1. Mo2PtCu (space group Pmm2): optPBE-vdW density of states within about 0.2 eV of the Fermi energy 0.621 states/eV per atom, average Fermi velocity 3.784 10⁵ m/s
2. trigonal BeZn2Te3 (space group P3m1, #156), P = 1 GPa: TM (remark: doubtful: the cell isn't fully relaxed) average volume per atom 25.4 Å3/atom
3. hexagonal ScS (scandium monosulphide) (space group P6_3/mmc, #194): LDA density of states within about 0.2 eV of the Fermi energy 0.594 states/eV per atom, average Fermi velocity 4.049 10⁵ m/s
4. Ag2HgGeS3Te (space group Cm): r2SCAN+D3(BJ) ΔE_f -0.27 eV/atom
5. tetragonal SrMgO2 (space group P4/nmm, #129), at the lattice parameters of BaMgO2: AM05 calculated E_g (direct) 2.846 eV
6. Pd2AgAl (space group P4/mmm): PET-OMAD-S (machine-learned potential) ΔE_f -0.61 eV/atom
7. trigonal NbVS3Te (space group P3m1, #156): rVV10 net magnetization 0.12 μB per atom
8. Hg2Mg3ZnS4Se2 (space group Pm): HSE06 calculated VBM–CBM gap 1.43 eV